With HSE, we obtain for Cr_i in corundum (alumina) (remark: a lower state may be missing; less sure for a partly filled d or f shell; the host's gap may be too narrow; this method missed its lab check) a (2+/1+) defect level above the top of the valence band of 5.71 eV, a (2+/1+) defect level below the bottom of the conduction band of 2.40 eV, a (1+/0) defect level above the top of the valence band of 7.05 eV and a donor ionization energy (1+/0) of 1.06 eV. Calculations on a surface Hf atom (bonded to 6 O, and to Cl of the adsorbate; 1.4 Å below the adsorbate-free surface's top heavy atom; one of 3 alike) beside intact adsorbed TiCl4 on clean monoclinic HfO2(-111) surface (coverage 0.76 per nm²) with r2SCAN+rVV10 yield a d_min(Hf–O) of 2.03 Å, a longest Hf-O bond distance of 2.17 Å and a Hf–Cl bond length to the adsorbate of 2.77 Å. With scalar-relativistic PBE0, we obtain for an isolated pair of neutral C and Hg atoms (lowest electronic state found, head-on collision, by centre-of-mass energy) (remark: not checked against measurements) a distance of closest approach r_0 at E = 1000 eV of 0.4571 Å and a distance of closest approach r_0 at E = 3000 eV of 0.303 Å. With ωB97M-V/C-PCM//B3LYP-D4, we obtain for the wet-etch step in which aqueous HF2⁻ breaks the Si-Sn bond of the SiGeSn cluster model SiH2(OH)-SnH3 (3 further explicit waters, etchant at 1 mol/L, direct path with no adduct) (remark: this method missed its lab check) a maximum Gibbs energy rise from the reactants or any minimum to a later transition state at 25 °C of 59.9 kJ/mol and a base-10 logarithm of the per-bond Eyring rate in s⁻¹ at 25 °C and an etchant concentration of 1 mol L⁻¹ of 2.3. Calculations on an O vacancy in amorphous In-Ga oxide (In:Ga = 2:1) (180-atom sample no. 1) with r²SCAN (remark: a learned potential made the glass; not checked against measurements) yield a migration energy for long-range transport measured from the global-minimum site, charge state +2 of 1.25 eV. With HSE06-D3(BJ)//r2SCAN+rVV10, we obtain for an inhibitor layer of butanethiol (bound by BuSH + Cl* → C4H9S* + HCl) on Si(100)-(2×1), with one Cl on each dimer atom (1.18 nm² cell) (remark: r2SCAN+rVV10 missed its lab check on layers' densities and losses; the full layer is unfavourable at 200 °C and 100 Pa; this layer may not form) a full-layer coverage, until sites run out or further molecules gain over 0.5 eV less than the first of 6.8 molecules per nm². With HISS, we obtain for Vac_Si in α-quartz silica (net spin 1 μB at charge -3 and 0 μB at charge -4, in a metastable form at charge -4) (remark: an unsure charge correction; this method missed its lab check) a (3−/4−) defect level above the top of the valence band of 5.83 eV and a (3−/4−) defect level below the bottom of the conduction band of 3.15 eV. With BEEF-vdW on rescaled rev-vdW-DF2 geometries, we obtain for Al substituting for one Si atom at a depth of 4.5 Å in Si-terminated IrSi(011) (axes b < a < c) (remark: the same calculation in rev-vdW-DF2 missed its lab check on pure metals) a substitution energy of Al for Si relative to bulk Al and bulk Si of 0.26 eV. Calculations on zinc-blende boron phosphide [F-43m, cubic] with rev-vdW-DF2 (remark: not checked against measurements) yield a harmonic formation enthalpy at 298 K relative to α-B and black P of -0.441 eV per atom. With r2SCAN+rVV10//rev-vdW-DF2, we obtain for Ti(CH3CH(CH2)CH3)(CH3)Cl2* + H* → Ti(CH3)Cl2* + CH3CH(CH3)CH3* on the Al-terminated Al3Ti(110) surface (remark: the same calculation in rev-vdW-DF2 missed its lab check) a ΔE‡ from the separately adsorbed reactants of 0.87 eV. Calculations on the gas-phase oxidative-addition pathway from Ru(CO)4 + NH3 to RuH(NH2)(CO)4 with transition-state theory with Eckart tunneling on PW6B95-D3(BJ)//ωB97X-D3(BJ) (remark: the same calculation in ωB97M-V missed its lab check on rates; may be far slower at low pressure) yield a log₁₀[k_∞(100 °C)/(cm³ molec⁻¹ s⁻¹)] of -26.7, a log₁₀[k_∞(200 °C)/(cm³ molec⁻¹ s⁻¹)] of -24.0, a log₁₀[k_∞(300 °C)/(cm³ molec⁻¹ s⁻¹)] of -22.1 and a log₁₀[k_∞(400 °C)/(cm³ molec⁻¹ s⁻¹)] of -20.7. With r2SCAN on HSE06 geometries, we obtain for O_i in hexagonal lanthanum oxide (charge -1, spin 1/2, about C2h symmetry, nucleus: O with 4 La at 2.35 to 2.41 Å and 1 O at 2.47 Å, 2.47 Å from the atom with the most spin, mean of 2 alike) (remark: this charge is never the stable one) an electric quadrupole interaction constant eQV_zz/h of O-17 of -0.82 MHz and a spin-up minus spin-down electron count in the atom's Voronoi cell of 0.120 electrons. With CCSD(T)//ωB97X-D3(BJ), we obtain for the gas-phase ion-pair formation e⁻ + AlMe(iBu) → Al(iBu)⁺ + CH3⁻ + e⁻ (remark: not checked against measurements) a thermodynamic threshold energy at 0 K of 9.15 eV. With LC-ωPBE-D3(BJ)/SMD//B3LYP-D4, we obtain for the process H2O2 + SiH2(OH)(SiH2SiH3) → H2O + SiH2(OH)(OSiH2SiH3) in the aqueous phase (undissociated molecules at 1 mol/L in pure water, no explicit solvent) (remark: checked against only a few measurements) a free-energy change ΔG from reactants to products at 25 °C of -511.6 kJ/mol. Calculations on N-doped amorphous In-Zn-O (one N_O, In:Zn = 2:1) (charge -1, as a nitride ion, with N bonded to In at 2.10 Å, In at 2.12 Å, In at 2.13 Å, In at 2.16 Å) with r²SCAN (remark: a learned potential made the glass; in a larger cell the conduction band may take its electrons) yield a wavenumber of the highest harmonic normal mode of the defect in a frozen host of 672 cm-1 and a q_Bader of that N of -1.51 e. Calculations on the gas-phase reaction WCl5 + cyclo[CH2SiH2CH2SiH2] → W(CH2SiH2CH2SiH2Cl)Cl4 (second reactant: a molecular model of a carbosilane ring of two Si; surface modeled: a low-k organosilicate) with PBE0-D3(BJ)//ωB97X-D3(BJ) (ωB97X-V for some structures) (remark: not checked against measurements; strong spin-orbit coupling is left out) yield a ΔH‡(298 K) relative to separated reactants on the doublet surface of 63.8 kJ/mol. With RPBE, we obtain for the (323) twin boundary in MoSi2 with the C11b structure (remark: not checked against measurements) a separation energy of 2.86 J m-2. Calculations on an O atom (bonded to 1 In and 3 Zn; 3.70 Å from the defect) at interstitial H (charge -1; as a hydroxyl; nearest metals Zn at 2.4 Å, Ga at 2.5 Å, In at 2.7 Å, In at 2.7 Å and In at 2.7 Å) in amorphous In-Ga-Zn-O (In:Ga:Zn = 2:1:3) with r²SCAN (remark: such values missed their lab check; a learned potential made the glass; metals trap two of the electrons, and in HSE06 such forms are almost never as stable as charge +1; includes a lasting rearrangement of the glass) yield a ¹⁷O quadrupole coupling constant (C_Q) of -2.97 MHz and an asymmetry η_Q of the quadrupole coupling tensor of 0.73. Calculations on the aqueous cleavage of the Si-O bond of SiF3-OH by H3PO4 (3 further explicit waters, etchant at 1 mol/L, associative path) with ωB97M-V/SMD//B3LYP-D4 (remark: this method missed its lab check) yield a relative electronic energy of the pre-reactive complex (separated reactants set to zero) of -39.1 kJ/mol, a ΔE_elec of the first intermediate (adduct) vs. separated reactants of -56.3 kJ/mol, a relative electronic energy of TS2 (Si–O bond forming, separated reactants = 0) of -36.0 kJ/mol, an electronic energy of the addition intermediate Int2 relative to the separated-reactant asymptote of -52.2 kJ/mol, an electronic energy of the hydrogen-transfer transition state (TS3) referenced to the infinitely separated reactants of -48.1 kJ/mol and an IM3 adduct electronic energy (vs. free reactants) of -67.4 kJ/mol. Calculations on the solute In on the (111) surface of Cu [Fm-3m] (unreconstructed, with the A step (close-packed, with a square microfacet), on the vicinal (557) surface with terraces 12.4 Å wide, one In per 7.6 Å of step, relative to In in place of a top-layer Cu atom in the terrace's middle) with RPBE on rescaled PBEsol geometries (remark: not checked against measurements; sensitive to the k-mesh) yield a relative energy of the solute on a step-edge Cu lattice site of -0.10 eV, an E_site (solute replacing top-layer Cu at the step foot) of 0.24 eV, a site energy as a step-attached adatom (extra Cu atom referenced to the bulk) of 0.00 eV and an E_site (solute adatom on the terrace, μ_Cu = E_bulk per atom) of 0.37 eV. With rev-vdW-DF2, we obtain for an antiparallel-stacked SnS2 bilayer (interlayer sliding, AbC AcB → AbC BaC) (at +2% biaxial strain, sites lettered from the bottom, anions in capitals) (remark: not checked against measurements; sensitive to the choice of valence shells) a binding energy between the layers of 16.96 meV/Å^2, a sliding energy barrier of 22.35 meV per unit cell, an energy barrier per unit area for interlayer sliding of 1.835 meV/Å^2 and a τ_max for interlayer sliding of 430 MPa. Calculations on gaseous SiOBr2⁺ (doublet, cation of: dibromooxosilicon) with ωB97X-D3(BJ) yield a harmonic frequency 1 of 6 (lowest to highest) of 124 cm-1, a harmonic frequency 2 of 6 (lowest to highest) of 161 cm-1, a harmonic frequency 3 of 6 (lowest to highest) of 234 cm-1, a harmonic frequency 4 of 6 (lowest to highest) of 372 cm-1, a harmonic frequency 5 of 6 (lowest to highest) of 656 cm-1 and a harmonic frequency 6 of 6 (lowest to highest) of 980 cm-1. Calculations on TaIrTe4 [Pmn21] (r2SCAN structure, axes a < b < c) with GGA-PBEsol (remark: without dispersion, so weakly bound layers or chains may lie too far apart; its Fermi surface is small, so slight doping could change this greatly) yield a ⟨v_F⟩ of 2.48 ×10⁵ m/s. Calculations on Si_i in nickel monosilicide [Pnma, orthorhombic] (in an open site, not as a dumbbell, lowest such form found) with RPBE + dilute-defect thermodynamics with r2SCAN vibrations (remark: not checked against measurements) yield a lg c_d at thermal equilibrium, 400 °C, stoichiometric material, c_d per lattice site of -21.3, a log₁₀ of the thermal-equilibrium defect concentration per lattice site at 400 °C for an 0.2 at.% Ni excess of -25.9 and a log₁₀ of the thermal-equilibrium defect concentration per lattice site at 400 °C for an 0.2 at.% Si excess of -16.0. With transition-state theory on ωB97M-V//r2SCAN+rVV10, we obtain for the reaction N-GaMe2* + NH3 → N-GaMe(NH2)* + CH4 (co-reactant's ligand exchange; following N-H* + GaMe3 → N-GaMe2* + CH4; the grafted Ga is bonded to one N and one NH2 of the surface) on GaN(10-10) with NH2 on every surface Ga and H on every surface N, one per atom (0.99 nm² cell) (remark: r2SCAN+rVV10 missed its lab check on barriers) a base-10 logarithm of the per-site rate (s⁻¹, per free site) of barrier crossing from the gas at 1 Torr and 100 °C of -19.4, a base-10 logarithm of the per-site rate (s⁻¹, per free site) of barrier crossing from the gas at 1 Torr and 200 °C of -14.6, a base-10 logarithm of the per-site rate (s⁻¹, per free site) of barrier crossing from the gas at 1 Torr and 300 °C of -11.4, a base-10 logarithm of the per-site rate (s⁻¹, per free site) of barrier crossing from the gas at 1 Torr and 400 °C of -9.1, a log10 of the rate constant in s⁻¹ from the adsorbed state at 100 °C of -14.9 and a log10 of the rate constant in s⁻¹ from the adsorbed state at 200 °C of -8.9. With r2SCAN-D4//ωB97X-D3(BJ), we obtain for the gas-phase electron-impact dissociative ionization GeBr + e⁻ → Br⁺ + Ge + 2e⁻ (remark: not checked against measurements; an atom's spin-orbit lowering may be too small) a thermodynamic threshold energy at 0 K of 15.47 eV. Calculations on the gas-phase ion-pair formation e⁻ + Si(vinyl)4 → Si(vinyl)3⁺ + C2H3⁻ + e⁻ with PBE0-D3(BJ)//ωB97X-D3(BJ) (remark: not checked against measurements) yield a thermodynamic threshold energy at 0 K of 9.47 eV. Calculations on the second intermediate in the aqueous oxidation of the Si-Ge bond of SiH2(OH)-GeH3 (a cluster model of SiGe) by H2O2 (3 further explicit waters, etchant at 1 mol/L, multistep oxidation; at this point: adduct) with B3LYP-D4/C-PCM yield a Si-Ge bond distance (bond to the leaving group) of 2.393 Å. Calculations on the aqueous conversion of [La(NH3)(H2O)7]³⁺ (square antiprismatic, singlet) to [La(NH3)(H2O)9]³⁺ (bicapped square antiprismatic, singlet) (balanced by liquid water) with r2SCAN-D4/SMD//B3LYP-D4 with no outer waters (remark: not checked against measurements) yield a standard Gibbs free energy change at 25 °C of 16.9 kJ/mol. Calculations on Sc at the fcc Ir Σ5 (210)[001] symmetric tilt GB (substituting for Ir 1.8 Å from the boundary plane, one solute atom per 0.83 nm²) with r²SCAN (remark: this method missed its lab check) yield a segregation energy from substitutional solution in bulk iridium (negative when the solute is bound) of -0.53 eV. With rev-vdW-DF2 on r2SCAN+rVV10 geometries, we obtain for the reaction Si-O + H2 → Si-H + H-O of one molecule with one Si-O bond in phosphosilicate glass with one P to eight Si (modelled as Si32P4O74) (at one 1.63 Å bond picked for a low transition state, with the attacked Si bonded to 4 O, and the leaving O to 2 Si at an angle of 127° to the bond) (remark: not checked against measurements; the glass is a bond-switching model) an insertion energy of the intact molecule from the gas phase to a site beside the bond in the empty glass of -0.11 eV. With r2SCAN-D4/SMD//B3LYP-D4 with 12 explicit outer waters, we obtain for the aqueous ligand exchange reaction [SiO2(OH)2]²⁻ + C2H4O3 → [SiO(C2H2O3)(OH)2]²⁻ + H2O (ligand, in any protonation state: glycolate) (remark: not checked against measurements, and ωB97M-V/SMD's mean absolute error on binding constants is 1.8 log units) a base-10 logarithm of the equilibrium constant at 25 °C of 4.7.